amorphous InGaZnO4 of low density (5.53 g/cm³), Ga atom (neighbours O at 1.86, 1.86 and 1.89 Å; nearest metal Zn at 3.18 Å; 1.78 Å from the defect) with the most spin in its sphere at an O vacancy (charge +1; the missing O was bonded to 2 In and 1 Ga; nearest metals Ga at 1.8 Å, In at 2.4 Å, In at 3.0 Å, Zn at 3.1 Å and In at 3.4 Å) by LAK on r2SCAN geometries (remark: not checked against measurements; a learned potential made the glass; it may ionize in a larger cell; the isotropic part lacks core polarization; this form is never the stable one in HSE06) → Ga-69 isotropic HFCC 2435 MHz, smallest-magnitude principal component of the ⁶⁹Ga HFC tensor 2369 MHz, principal value of A(⁶⁹Ga) with the second-largest magnitude 2371 MHz, ⁶⁹Ga hyperfine principal value (largest in magnitude) 2566 MHz
silicon carbide [P6_3mc, hexagonal], 4H structure, (11-20)[0001] shear strain applied, other strain components free to relax by RPBE → τ_true(γ = 21%) 29.5 GPa, τ_true(γ = 24.5%) 33.1 GPa, τ_true(γ = 28%) 35.9 GPa, τ_true(γ = 31.5%) 38.3 GPa
gas-phase reaction YCp2(SiH3) → YCp2 + SiH3 by ωB97M(2)//PBE0-D3(BJ) (remark: not checked against measurements) → ΔH_diss(298 K) of the bond 269.8 kJ/mol
tetragonal (P42/nmc) HfO2 with Ca on 3.12% of the cation sites and compensating vacancies on 1.56% of the O sites, clamped to the polar phase's (111) plane at -1% biaxial strain, in its own lowest orientation, one quasi-random Hf31CaO63 cell by HSE06 on r2SCAN+rVV10 geometries (remark: not checked against measurements; the tetragonal cell is distorted, and is tetragonal only on average) → computed bandgap energy (counting any defect levels) 5.94 eV
gas-phase reaction e + Ru(C2H4) → C2H4⁺ + Ru + 2e by B2GP-PLYP-D3(BJ)//ωB97X-D3(BJ) (remark: not checked against measurements; an atom's spin-orbit lowering may be too small) → thermochemical threshold E_th(0 K) 11.83 eV
the gas-phase reaction HfCl4 + cyclo[OSiH2OSiH2OSiH2OSiH2] → Hf(OSiH2OSiH2OSiH2OSiH2Cl)Cl3, second reactant: a molecular model of a siloxane ring of four Si; surface modeled: silica by ωB97X-D3(BJ) (remark: the new group bends back onto the metal, which a surface may not allow) → d(Hf–Cl) of the broken bond in the product 4.84 Å, Mayer's bond order for the ruptured hafnium-chlorine bond in the reaction product 0.00, distance between the newly bonded Hf and O atoms in the product 1.93 Å, Mayer's bond order for the new hafnium-oxygen bond in the reaction product 0.98, distance between the newly bonded Si and Cl atoms in the product 2.03 Å, Mayer's bond order for the new silicon-chlorine bond in the reaction product 1.20
gas-phase reaction SiF3(NHEt) → SiHF3 + HN=CHMe by transition-state theory on CCSD(T)//PBE0-D3(BJ) (remark: not checked against measurements) → log10 of the HPL rate constant k∞ in s⁻¹ at 200 °C -22.4, log10 of the HPL rate constant k∞ in s⁻¹ at 300 °C -16.2, log10 of the HPL rate constant k∞ in s⁻¹ at 400 °C -11.8
ion-pair production in the gas phase (e + SiClI2 → SiClI⁺ + I⁻ + e) by PBE0-D3(BJ)//ωB97X-D3(BJ) (remark: not checked against measurements) → thermochemical threshold E_th(0 K) 7.69 eV